Calculated properties

amorphous InGaZnO4 of low density (4.75 g/cm³), O atom (bonded to 3 In and 1 Ga; 3.03 Å from the defect) at an O vacancy (charge +2; the missing O was bonded to 3 In and 1 Ga; nearest metals In at 2.4 Å, In at 2.6 Å, Ga at 2.7 Å, In at 3.0 Å and Zn at 3.6 Å)
functional: LAK on r2SCAN geometries
remark: such values missed their lab check; a learned potential made the glass; the structure isn't a minimum in HSE06; includes a lasting rearrangement of the glass; the sign means little, as η is near 1
¹⁷O quadrupole coupling constant (C_Q): -2.75 MHz